Calculated properties

According to r2SCAN, tetragonal tungsten disilicide has a compression modulus of 235 GPa. As measured, WSi2 (I4/mmm) has a bulk modulus of 222 GPa.

According to r²SCAN+U, CuV2O6 (P-1) has a compression modulus of 43 GPa.

At the r²SCAN+rVV10 level, magnesium chloride diammoniate (Mg(NH3)2Cl2) (Imma, #74) shows a net magnetization of 0.0 μB per atom.

At the r2SCAN level, antiperovskite AlCe3N shows a rigidity modulus of 47 GPa and an elastic modulus of 113 GPa.